DFT results

compound; space group; system; method; remark; result
elementary step NH2NH* + * → NH2N* + H* on Mo(111); -; -; optB88-vdW//rev-vdW-DF2; the same calculation in rev-vdW-DF2 missed its lab check; transition-state energy relative to the adsorbed reactant 1.17 eV
wurtzite AlN with Lu on 33.3% of the cation sites; -; (0001) film at +3% biaxial strain, one quasi-random Al32Lu16N48 cell; PBEsol; not checked against measurements; "static dielectric constant perpendicular to c at fixed strain 10.41; clamped static relative permittivity along the c axis 15.41"
the reaction NH3* → NH2* + H* on Cu(111); -; -; rev-vdW-DF2; -; "d_TS(N-H), breaking bond 1.67 Å; absolute value of the transition-state imaginary frequency, frozen slab 1150 cm^-1; Bader charge on the adsorbate in the transition state (net) -0.35 e; zero-point energy contribution to the forward activation barrier -0.24 eV"
pseudomorphic copper on iridium (110); -; -; r2SCAN+rVV10; this method missed its lab check on wetting; "incremental formation energy per atom of layer 1 vs. unstrained bulk metal (negative values indicate wetting) -0.64 eV; film growth energy per atom for monolayer 2, referenced to the relaxed bulk metal -0.02 eV; film growth energy per atom for monolayer 3, referenced to the relaxed bulk metal 0.12 eV; change in surface free energy from the first ML at 0 K, with the metal chemical potential set to the bulk metal -0.98 J m-2; average energy per atom to desorb the whole first monolayer as free atoms 4.77 eV; first-monolayer subsurface energy relative to the surface overlayer, per atom (negative if burial is favoured) 1.00 eV"
InGaZnO4 (amorphous, low density, 5.53 g/cm³); -; "O atom (bonded to 1 In, 1 Ga and 2 Zn; 2.44 Å from the defect) at an O vacancy (charge 0; the missing O was bonded to 2 In, 1 Ga and 1 Zn; nearest metals Ga at 1.4 Å, Zn at 1.6 Å, In at 2.5 Å, In at 2.9 Å and Ga at 3.1 Å)"; r2SCAN; "such values missed their lab check; a learned potential made the glass; the sign means little, as η is near 1"; "¹⁷O QCC (C_Q) 2.61 MHz; EFG tensor asymmetry 0.96"
gaseous BaF; -; name: barium monofluoride; ωB97X-D3(BJ); -; distance between the barium and fluorine atoms 2.163 Å
VN; P-6m2; bound H–vacancy pair, with the vacancy on the V site,, H adjacent to 1 N; PBEsol on rescaled r2SCAN geometries; not checked against measurements; "binding energy E_b between the vacancy and the H interstitial (zero-point vibrations omitted, positive if binding is favourable) 0.58 eV; H–vacancy binding energy (relative to interstitial H, positive for attraction, with r2SCAN ZPE correction) 0.59 eV"
AlCl adsorbed on Al-terminated θ-CuAl2(001) precovered with 15.7 Al per nm²; -; cell cross-section 1.46 nm^2; rev-vdW-DF2; "the surface itself rearranges; an adsorbed state may be short-lived"; "shortest adsorbate-surface Al-Al bond length 2.58 Å; d_Al–Cl of the adsorbed species 2.13 Å"
alpha-Al2O3; -; Au interstitial, net magnetization 0 μB (q = +1), 1 μB (q = 0), metastable geometry for q = 0; r2SCAN; "one charge is never the lowest (negative U); it has rearranged away from the named sites; from an extrapolated curve; such values missed their lab check"; "ΔE_rel at q = 0, initial geometry q = +1 1.46 eV; S (q = 0, from the q = +1 geometry) 42"
Ru; P6_3/mmc; tensile axis [0001], superimposed isotropic tension held at 2 GPa, remaining stresses relaxed, with the hydrostatically expanded crystal as the stress and strain reference; RPBE; past the first instability in r2SCAN; true stress σ at a tensile strain of 22.5% 43.7 GPa
gas-phase dissociative electron attachment e⁻ + SnMe(NH2)3 → Sn(NH2)3 + CH3⁻; -; -; CCSD(T)//ωB97X-D3(BJ); not checked against measurements; thermodynamic threshold energy at 0 K 2.80 eV
hydrogen-passivated Si0.5Ge0.5(100)-(2×1) surface with a single H on every dimer atom; -; reaction Ge2H6 → GeH2(GeH3)* + H* (opening one of the surface's Si-Ge bonds), 1.22 nm² supercell, gas pressure 10 Pa; transition-state theory on HSE06-D3(BJ)//r2SCAN+rVV10; "r2SCAN+rVV10 missed its lab check on sticking probabilities; one random arrangement of the alloy; with estimated vibrations"; "Arrhenius activation energy for reaction from the adsorbed state (250 °C) 2.05 eV; log10 of the surface reaction rate constant relative to the adsorbed state, k in s⁻¹, T = 250 °C -6.9; base-10 logarithm of the reverse rate coefficient in s⁻¹ at 250 °C -8.4; log10 of the reactive uptake coefficient at 250 °C -18.3"
α-cristobalite SiO2(101) slab bearing 4.9 NH2 per square nanometer of surface; -; "band of the rock of CH3 bonded to C (mixed with the C-C stretch of CH3 bonded to C; the 3rd highest in wavenumber of 4 such; 2 modes per cell) at the reacting site after the step N-H* + Hf(NEtMe)4 → N-Hf(NEtMe)3* + HNEtMe, supercell cross-section 1.6 nm²"; r2SCAN+rVV10; "such values missed their lab check in r2SCAN+rVV10; one of several forms of this termination; the product may have lower forms"; "ω_harm (lowest mode of the band) 879 cm^-1; highest harmonic frequency in the band 886 cm^-1"
gas-phase dissociation Si(NH2)(NMe2)2⁻ → Si(NH2)(NMe2) + NMe2⁻; -; -; ωB97M-V//ωB97X-D3(BJ); not checked against measurements; energy change on dissociation at 0 K 2.31 eV
gaseous GeF2(NH2)2; -; name: diaminodifluorogermane; binary-encounter-Bethe (BEB) theory on Hartree-Fock orbitals with an ωB97M-V threshold; not checked against measurements; "12 eV total electron ionisation (EI) cross-section 0.0981 Å²; 15 eV total electron ionisation (EI) cross-section 0.552 Å²; 20 eV total electron ionisation (EI) cross-section 1.84 Å²; 30 eV total electron ionisation (EI) cross-section 4.71 Å²; 50 eV total electron ionisation (EI) cross-section 7.62 Å²; 70 eV total electron ionisation (EI) cross-section 8.66 Å²"
AlAs(110) clean surface; -; reaction In (adatom) + Al (top layer) → In (top layer) + Al (adatom) (an adatom's exchange into the top layer), periodic surface cell, 1.36 nm²; r2SCAN+rVV10; not checked against measurements; "energy barrier 1.67 eV; reverse activation barrier E_a(rev) 0.57 eV"
reaction CO2* → CO* + O* on Al/Ni-terminated NiAl(110) precovered with 4.3 CO per nm²; -; cell cross-section 0.94 nm^2; rev-vdW-DF2; not checked against measurements; reaction energy E_rxn, non-interacting separate adsorbates -0.89 eV
graphite(0001) slab; -; one impact of a neutral 30 eV Ar atom, incident along the normal, aimed at a point 0.1 Å from the highest C atom, on a line that passes 0.10 Å from C at the top and 1.36 Å from C at the top, slab at 0 K, depths below the host's highest atom, negative above it; r2SCAN molecular dynamics; one trajectory, not a mean; "kinetic energy of the substrate at t = 1.1 fs 0.00 eV; kinetic energy of the substrate at t = 6.5 fs 0.00 eV; kinetic energy of the substrate at t = 12 fs 0.05 eV; kinetic energy of the substrate at t = 17.9 fs 1.29 eV; kinetic energy of the substrate at t = 22.5 fs 5.13 eV; kinetic energy of the substrate at t = 29.4 fs 11.56 eV"
TaN; P-6m2; B interstitial, most stable site, B takes a site of N and pushes that atom out, B next to 1 N, host N displaced off the lattice sites; r2SCAN; rough, from a coarse k-mesh; V_rel 12.5 Å^3
gaseous Fe(dmap)3; -; dmap: 1-dimethylamino-2-propoxo; PBE0-D3(BJ); -; energy of the quartet relative to the sextet 61.6 kJ/mol
gas-phase reaction Ru(EtCp)2 + Si(OH)(NH2)3 → Ru(OSi(NH2)3)(EtCp) + EtCpH; -; "second reactant: a molecular model of a silanol on nitride; surface modeled: silicon nitride; EtCpH: 1-ethylcyclopentadiene"; r2SCAN-D4//ωB97X-D3(BJ); "not checked against measurements; the saddle lies below the separated products; another of the model's groups binds in the highest saddle, which may lie too low; part of the path wasn't followed, so the barrier may be higher"; Δ‡H at 298 K (singlet PES, referenced to separated reactants) 141.4 kJ/mol
the gas-phase ion-pair formation e⁻ + CH3F → CH2F⁺ + H⁻ + e⁻; -; -; r2SCAN-D4//ωB97X-D3(BJ); not checked against measurements; thermodynamic threshold energy at 0 K 12.64 eV
monoclinic HfO2; P21/c; Zr on Hf's site, net spin 0 μB at charge 0 and 1 μB at charge -1; HSE06; "the host also self-traps holes; such values missed their lab check"; FWHM at 0 K of the luminescence from hole capture by a centre of charge -1 0.53 eV
CHC overlayer on C54 TiSi2(131) (mixed Si/Ti termination, a < b < c); -; cell cross-section 1.11 nm^2; rev-vdW-DF2; the surface itself rearranges; "Φ(θ = 6.3 nm⁻²) 4.29 eV; Bader net charge per adsorbed species (mean) at 6.3/nm² -1.71 e; Φ(θ = 8.1 nm⁻²) 3.93 eV; Bader net charge per adsorbed species (mean) at 8.1/nm² -1.53 e; Φ(θ = 9.0 nm⁻²) 3.82 eV; Bader net charge per adsorbed species (mean) at 9.0/nm² -1.47 e"
the gas-phase dissociative ionization e⁻ + SiOI → SiO⁺ + I + 2 e⁻; -; -; PBE0-D3(BJ)//ωB97X-D3(BJ); not checked against measurements; thermodynamic threshold energy at 0 K 12.22 eV
SiH3 adsorbed on the Si-terminated (112) surface of tetragonal MoSi2; -; -; r2SCAN+rVV10//rev-vdW-DF2; the same calculation in rev-vdW-DF2 missed its lab check; formation energy with SiH4(g) and H2(g) as reference states -0.85 eV
amorphous oxide with a metal composition of In:Ga:Zn = 1:3:2; -; "O atom (neighbours Ga at 1.86 Å (which has 4 O), Ga at 1.91 Å (4 O), Zn at 1.98 Å (4 O), Ga at 2.29 Å (6 O); 3.93 Å from the defect) at interstitial H (charge -1; as H on metal; nearest metals In at 1.7 Å, Zn at 1.9 Å, Ga at 2.3 Å, Ga at 2.9 Å and In at 3.3 Å)"; r2SCAN ΔSCF; "not checked against measurements; a learned potential made the glass; usually not the lowest form at this charge; without the cell's charged background, about 0.2 eV higher per unit of positive charge"; core-electron binding energy shift ΔCEBE of O 1s from the O mean in the defect-free film 0.08 eV
the reaction CH3CHNCH3* → CH3CNCH3* + H* on Al-terminated RuAl(100); -; -; rev-vdW-DF2; not checked against measurements; reaction energy E_rxn, non-interacting separate adsorbates 0.00 eV
O interstitial in a TiN(001)-electroded amorphous HfO2 stack with 5.2 extra O atoms per nm² of area; -; 1.8 Å from the outermost electrode layer at interface 2, areal density 8.6×10¹³ cm⁻²; LAK; "one site in one model; the defect moves or rebonds away from this site; includes a wider rearrangement of the stack; only its sign was checked against measurements"; change in n-type Schottky barrier height, ΔSBH_n (positive with rising EWF) 0.22 eV
I-atom loss on electron ionization of gaseous SeHI (products: SeH⁺ + I + 2 e⁻); -; -; ωB97M-V//ωB97X-D3(BJ); not checked against measurements; thermodynamic threshold energy at 0 K 11.37 eV
4H-SiC(000-1) with H on all other sites; -; reaction H(g) + CH3* → CH2* + H2(g) (abstraction by a radical) at a surface C atom, H on an adjacent C, 0.98 nm² surface cell; r2SCAN+rVV10; this method missed its lab check on barriers; "surface reaction barrier from the adsorbed reactant, E_act 0.11 eV; ΔE_TS with reactants at infinite separation as reference 0.02 eV; activation energy of the reverse reaction starting from the adsorbed products 0.51 eV; ΔE‡_overall, largest rise from any state to a subsequent one, desorption step included 0.11 eV"
gas-phase dissociation tmeda → (CH3)2NCHCH2N(CH3)2 + H; -; parent molecule: tetramethylethylenediamine; PBE0-D3(BJ)//ωB97X-D3(BJ); not checked against measurements; bond dissociation energy at 0 K 3.59 eV